First-principles data

1. gaseous InMe(OiPr), name: isopropoxo(methyl)indium: binary-encounter-Bethe (BEB) theory on G0W0 levels//ωB97X-D3(BJ) (remark: not checked against measurements) total electron-impact ionization cross section at 50 eV 17.8 Å², total electron-impact ionization cross section at 70 eV 18.9 Å², total electron-impact ionization cross section at 100 eV 18.4 Å², total electron-impact ionization cross section at 200 eV 14.9 Å², total electron-impact ionization cross section at 500 eV 8.93 Å², total electron-impact ionization cross section at 1000 eV 5.47 Å²
2. gaseous VBr, name: vanadium monobromide: binary-encounter-Bethe (BEB) theory on Hartree-Fock orbitals with an ωB97M-V threshold (remark: not checked against measurements; its ionization threshold is unsure) total electron-impact ionization cross section at 50 eV 9.96 Å², total electron-impact ionization cross section at 70 eV 9.88 Å², total electron-impact ionization cross section at 100 eV 9.24 Å², total electron-impact ionization cross section at 200 eV 7.09 Å², total electron-impact ionization cross section at 500 eV 4.13 Å², total electron-impact ionization cross section at 1000 eV 2.50 Å²
3. gaseous TaHF, name: fluorohydridotantalum: binary-encounter-Bethe (BEB) theory on G0W0 levels//ωB97X-D3(BJ) (remark: not checked against measurements; a ground state's spin is unsure) total electron-impact ionization cross section at 50 eV 7.41 Å², total electron-impact ionization cross section at 70 eV 7.63 Å², total electron-impact ionization cross section at 100 eV 7.35 Å², total electron-impact ionization cross section at 200 eV 5.86 Å², total electron-impact ionization cross section at 500 eV 3.50 Å², total electron-impact ionization cross section at 1000 eV 2.14 Å²
4. gaseous ZrCl2(NMe2), name: dichloro(dimethylamido)zirconium: binary-encounter-Bethe (BEB) theory on G0W0 levels//ωB97X-D3(BJ) (remark: not checked against measurements) total electron-impact ionization cross section at 50 eV 19.5 Å², total electron-impact ionization cross section at 70 eV 20.3 Å², total electron-impact ionization cross section at 100 eV 19.5 Å², total electron-impact ionization cross section at 200 eV 15.2 Å², total electron-impact ionization cross section at 500 eV 8.77 Å², total electron-impact ionization cross section at 1000 eV 5.28 Å²